Simulation summary

Within rev-vdW-DF2, Pt2HfSe5Te (P3m1, trigonal) (+0.75% biaxial strain in the (0001) plane) is found to have a calculated band gap of 0.00 eV. CoSr2Ge6 (C2/m, monoclinic) was studied in PBE, where its volume equals 21.8 Å³ per atom. Within DSH, AlOBr (Pmmn) is found to have a calculated smallest direct gap of 7.083 eV. Within PBEsol, Cu3Pt2Co2 (C2/m, monoclinic) is found to have a calculated band gap of 0.00 eV. Cd2Zr (I41/amd, tetragonal) (-2.25% biaxial strain in the (001) plane) was studied in PBEsol, where its volume equals 20.3 Å³ per atom. BiLa2As (P4/mmm, tetragonal) was studied in HSE06, where its density of states within about 0.2 eV of the Fermi level equals 0.054 states/eV per atom. Within v2-sregTM, Ti2VS2Se4 (P3m1, trigonal) (on the lattice of TaTi2S2Se4) is found to have a density of states within about 0.2 eV of the Fermi level of 0.206 states/eV per atom, a spin polarisation near the Fermi level of 23.47 % and a largest spin moment on one atom of 1.069 μB. Within PBEsol, Tb3TlRb2S6 (C2/m, monoclinic) is found to have a calculated band gap of 0.19 eV. RhCo2Pt2Al5 (P4/mmm) was studied in optB88-vdW, where its volume equals 13.2 Å³ per atom. Within HSE06, Pd6MnTi (P4/mmm, tetragonal) (at 10 GPa) is found to have a bulk modulus of 213 GPa. Within r2SCAN, La8P4Se2S (C2/m) (-0.8% uniaxial strain along [010]) is found to have a volume of 29.1 Å³ per atom. Tl2Ti6O (Fm-3m, cubic) was studied in r2SCAN, where its longitudinal speed of sound in a polycrystal equals 5.098 km/s, its transverse speed of sound in a polycrystal equals 2.614 km/s and its elastic Debye temperature equals 344.1 K. Li6AsP (P-6m2, hexagonal) was studied in HSE06, where its calculated band gap equals 1.19 eV. C16H22Br6F2Sb2Sn (P-1, triclinic) was studied in optB86b-vdW (remark: doubtful), where its electron effective mass equals 2.13 electron masses. Within LDA+U, U2RbKO6 (Fm-3m, cubic) is found to have a largest spin moment on one atom of 0.852 μB. Sn3NbS2Se6 (P2/m, monoclinic) was studied in rev-vdW-DF2, where its density equals 5.502 g/cm³, its mean distance to the nearest neighbour equals 2.622 Å, its lattice constant a equals 5.986 Å, its lattice constant b equals 3.712 Å, its lattice constant c equals 13.41 Å and its β of the conventional cell equals 90.09 °. Mn4Sc2SiGeC2 (Amm2, orthorhombic) (+4.5% shear strain between [100] and [001]) was studied in PBEsol, where its density of states within about 0.2 eV of the Fermi level equals 0.639 states/eV per atom, its spin polarisation near the Fermi level equals 1.69 %, its largest spin moment on one atom equals 1.103 μB, its energy relative to the unstrained cell equals 5.916 meV/atom and its shear stress equals 3.342 GPa. Within PET-OMat-S+D3(BJ) (machine-learned potential), Hg4As3P5 (P1, triclinic) is found to have a lowest optical phonon at the zone centre (negative if imaginary) of 31.98 cm⁻¹. Within MACE-MPA-0 (machine-learned potential), La4RhAu2In (R-3m) is found to have a lowest optical phonon at the zone centre (negative if imaginary) of 10.14 cm⁻¹. La6Sn3O2 (I4/mmm) was studied in r2SCAN, where its lattice constant a equals 4.920 Å, its lattice constant c equals 26.54 Å, its density equals 6.314 g/cm³ and its mean distance to the nearest neighbour equals 2.723 Å. In2TlCsICl3 (P1, triclinic) (P1 order with 45% unlike pairs) was studied in HSE06, where its formation energy equals -1.13 eV per atom. HgCd2MgTe4 (P3m1, trigonal) was studied in PET-OMat-S (machine-learned potential), where its bulk modulus equals 33 GPa. Within r2SCAN, Li3KS2 (R-3m, rhombohedral) is found to have an electron effective mass of 0.45 electron masses. Ti2Mo2C3N (R-3m) was studied in r²SCAN+rVV10, where its density of states within about 0.2 eV of the Fermi level equals 0.308 states/eV per atom. Cu6SnO8 (Fm-3m) was studied in PBEsol, where its volume equals 12.7 Å³ per atom. Within PBEsol, CoRh2 (C2/m, monoclinic) (+0.75% uniaxial strain along [010]) is found to have a density of states within about 0.2 eV of the Fermi level of 1.408 states/eV per atom, a spin polarisation near the Fermi level of 11.67 %, a largest spin moment on one atom of 1.856 μB, an energy relative to the unstrained cell of 0.745 meV/atom and a uniaxial stress, positive in tension of 2.592 GPa. Within PBEsol+DMFT, CoMnB2 (Pmc21, orthorhombic) is found to have a largest lasting moment of a d shell in the paramagnet of 0.946 μB, a largest instantaneous moment of a d shell of 2.099 μB and a mass enhancement of the quasiparticles of 1.867. Within PBEsol, Ni2PdTa (P4/mmm, tetragonal) (on the lattice of TaFeNi2) is found to have a density of states within about 0.2 eV of the Fermi level of 1.505 states/eV per atom, a mean Fermi velocity of 1.998 10⁵ m/s and a largest spin moment on one atom of 0.000 μB. Within MS1, Ni3CaSiGe3O12 (R-3, rhombohedral) is found to have a calculated band gap of 0.83 eV. Ir2W (C2/m, monoclinic) was studied in HSE06, where its density of states within about 0.2 eV of the Fermi level equals 0.557 states/eV per atom. Bi3RhMn (Cmmm, orthorhombic) was studied in optB86b-vdW, where its calculated band gap equals 0.00 eV. Within PBEsol, Fe9Co2Mn (P4/mmm) is found to have a lowest optical phonon at the zone centre (negative if imaginary) of 154.8 cm⁻¹.